First-principles data

When a Cd_{Ga} center in GaBAs₂ [R3m] (1 out of 7) is calculated with GGA-PBEsol, the lattice constant a is 3.670 Å and the lattice constant c is 18.79 Å. We ran GGA-PBEsol on Si₂CSn [Cm] and found that its density of states within about 0.4 eV of the Fermi level is 0.247 states/eV per atom. We ran GGA-PBE on the RuSeTe (100) surface [Pmn2₁] (film thickness 7.9 Å) and found that its surface energy is 1.0 J/m2. We ran r²SCAN on the chalcopyrite silver indium selenide (110) surface [I4̄2d] (film thickness 10.7 Å) and found that its mean distance to the nearest neighbour is 2.576 Å, its distance between the film's outermost nuclei is 9.741 Å and its shortest distance between two atoms is 2.494 Å. When a free-standing 2D crystal of Sn₂Ge₂TeSe₃ is calculated with RPBE (remark: doubtful), the ionization energy is 4.0 eV. We ran PET-MAD-S 1.6 (machine-learned potential) on the Hf₂CN (101̄0) surface [P3̄m1] (film thickness 8.2 Å) and found that its surface energy is 2.9 J/m2. When the (0001) surface of β-Si3N4 [P63/m] (5.9 Å film) is calculated with HSE, the ionization energy is 7.0 eV. When a Co_{Pd} center in face-centered cubic palladium (1 out of 27) is calculated with GGA-PBEsol (remark: doubtful), the net spin moment of the cell is 7.433 μB. We ran GGA-PBEsol on a sheet of Bi2AsSbSe3Te3 and found that its energy of mixing from Bi3SbSe3Te3 and As3SbSe3Te3 as such sheets is 10.24 meV/atom. We ran PET-OMat-S (machine-learned potential) on InGa₃Sb₄ [P4̄3m] and found that its shear modulus (Hill average) is 24.74 GPa, its Young's modulus (Hill average) is 62.14 GPa, its elastic constant C11 is 64.83 GPa, its elastic constant C12 is 31.18 GPa, its elastic constant C44 is 32.04 GPa and its highest zone-centre vibration of the computed cell is 200.1 cm⁻¹. We ran SCAN on Hg substituting for Zn in B2 YZn [Pm-3m] (1 in 16) and found that its density of states within about 0.4 eV of the Fermi level is 0.763 states/eV per atom. We ran GGA-PBEsol on a Zn_{In} center (site 1 of 5) in In₅GaP₂As₄ [P1] (1 out of 10) and found that its calculated gap between filled and empty levels is 0.000 eV. We ran GGA-PBEsol on a W_{Ta} center (site 1 of 2) in YLuTa₂O₈ [C2] (1 out of 4) and found that its substitution energy is 3.6 eV. When a neutral Si interstitial in diamond cubic Si [Fd-3m] (54-atom cell, from the pure elements) is calculated with MACE-MPA-0 (machine-learned potential), the defect formation energy is 2.9 eV. We ran GGA-PBE on Li₄Ge₄Ta₃NbO₂₀ [Pm] and found that its volume is 13 Å³/atom. We ran GGA-PBE on a substitutional vanadium impurity at the Ti site in Hf₃TiN₄ [Pm3̄m] (1 out of 4) and found that its spin polarisation near the Fermi level is 2.18 %.